Simulation summary

When an O atom (neighbours Ga at 1.85 Å (which has 4 O), In at 2.14 Å (5 O), In at 2.18 Å (5 O); 2.61 Å from the defect) at an O vacancy (charge 0; the missing O was bonded to 3 In and 1 Ga; nearest metals In at 1.5 Å, In at 2.4 Å, Ga at 2.5 Å, In at 2.6 Å and In at 2.8 Å) in amorphous oxide of In and Ga in the atomic ratio 3:1 (broadening width 1 eV, energies corrected to reproduce the experimental peak in ZnO) is calculated with r²SCAN with half a core hole (remark: such values missed their lab check; a learned potential made the glass; it may ionize in a larger cell; includes a lasting rearrangement of the glass), the peak energy of the O K-edge absorption (5th of 6 peaks) is 540.9 eV and the peak energy of the O K-edge absorption (6th of 6 peaks) is 546.8 eV.
When cubic SrTiO₃ (Pm-3m) containing 1.0×10²¹ cm⁻³ substitutional Ta on Ti sites (6.25% site fraction) (non-SOC calculation, ordered array of neutral impurities, host at its undoped r2SCAN lattice constants) is calculated with r2SCAN (remark: not checked against measurements; forms that distort the whole host were lower), the dopant scattering potential for electrons (rms matrix element times cell volume, between states 0.80 Å⁻¹ apart and 0.09 eV from the band edge) is 4 eV Å³.
We ran r2SCAN on molybdenum diffusion along the Σ=5 (001) twist boundary of face-centred cubic Rh (remark: this method missed its lab check) and found that its activation energy including any defect formation (along [310]) is 2.20 eV, its activation energy including any defect formation (along [-130]) is 2.24 eV, its activation energy in the easiest direction minus the bulk's is -1.73 eV and its activation energy in the easiest direction minus the bulk's, plus the segregation energy is -1.89 eV.
We ran rev-vdW-DF2 on the band of the S-H stretch of SH bonded to Ge (mixed with the S-H stretch of weakly hydrogen-bonded SH bonded to Ge; 2 modes per cell) at the reacting site before the step S-H* + Hf(NMe2)4 → S-Hf(NMe2)3* + HNMe2 on Ge(100)-(2×1), with one SH and one H on each dimer, and every SH on the same side of the row (1.3 nm² cell) and found that its harmonic wavenumber (intensity-weighted mean) is 2523 cm-1.